DFT results

Compound & Symmetry & Functional & Formation energy [eV/atom] \\
\hline
tetragonal NaBiS$_{2}$ (sodium bismuth disulfide) & P4$_{1}$2$_{1}$2 & r²SCAN & -0.86 \\